Computed values

When a P_O center (site 2 of 3) in O8Sn3Sr2 (C2/m, #12) (1 of 16 replaced) is calculated with WC, the computed E_LUMO − E_HOMO is 0.358 eV. We ran HSEsol on Fe substituting for Os in GdOs2Si2 (I4/mmm) (1 in 10) and found that its mean density of states in a window of roughly ±0.4 eV centred on EF is 0.352 states/eV per atom, its electron spin polarization in an energy window around EF is -5.80 %, its total spin magnetic moment of the cell is 37.78 Bohr magnetons and its largest atomic spin magnetic moment is 7.111 Bohr magnetons. When Mg substituting for In in InAlB2P4 (Pmm2) (1 in 4) is calculated with HSE06 hybrid DFT (remark: doubtful: the k-points may have missed a band edge, or a crossing of bands), the computed widest band gap in the vicinity of the Fermi level is 0.623 eV. When Hg3MgS3Se(11-20) surface (R3m, #160) (8.3 Å thick film) is calculated with HSE06 hybrid DFT, the computed band gap Eg is 1.90 eV. When AgF6PdRb2 (I4/mmm, #139) is calculated with r2SCAN meta-GGA, the mean density of states in a window of roughly ±0.4 eV centred on EF is 0.310 states/eV per atom. When HfIn2(001) surface (I41/amd, #141) (20.1 Å thick film) is calculated with HSE06 hybrid DFT, the mean density of states in a window of roughly ±0.2 eV centred on EF is 0.293 states/eV per atom. We ran optB88-vdW on a S_C center in wurtzite silicon carbide (1 of 18 replaced) (remark: doubtful) and found that its refractive index n (λ = 193 nm) is 3.655. When a neutral Fe-on-Ni antisite (site 3 of 3) in Fe3CoPtNi3 (Fmmm) (32-atom cell) is calculated with r2SCAN meta-GGA, the mean density of states in a window of roughly ±0.4 eV centred on EF is 0.652 states/eV per atom, the electron spin polarization in an energy window around EF is -61.71 %, the total spin magnetic moment of the cell is 55.97 Bohr magnetons and the largest atomic spin magnetic moment is 3.172 Bohr magnetons. We ran DFT (PBEsol) on AuBaMg2Pt(100) surface (I4mm, #107) (4.4 Å thick film) and found that its surface formation energy is 0.85 J/m². We ran r2SCAN+SOC on GeTaTi(001) surface (I4/mmm, #139) (14.1 Å thick film) and found that its mean density of states in a window of roughly ±0.2 eV centred on EF is 0.595 states/eV per atom. We ran r2SCAN meta-GGA on AlLiO6Si2 (C222, #21) and found that its computed widest band gap in the vicinity of the Fermi level is 5.649 eV and its computed E_LUMO − E_HOMO is 5.649 eV. When a neutral Hf_Sb center (next to 3 Hf and 3 Zr) in HfP2Sb2Zr3 (P3m1, #156) (pure-element reservoirs, 32-atom supercell) is calculated with MACE-MPA-0 (machine-learned potential), the formation energy is 3.80 eV. When CuIn8Ir3 (Pm-3m, #221) is calculated with r2SCAN meta-GGA, the bulk modulus K is 105 GPa. When AuIr13Rh2 (Pmma, #51) (middle one of the dopant pairs) is calculated with PET-MAD-S 1.6 (machine-learned potential), the pair interaction energy E_int (negative values indicate attraction) is 0.051 eV. When the (010) surface of MgLu2TiO6 (P21/c) (11.1 Å film) is calculated with r2SCAN+rVV10, the ionization potential (IP) is 6.37 eV. We ran r2SCANh on kesterite AgCuSe4SnZn and found that its computed E_LUMO − E_HOMO is 0.758 eV.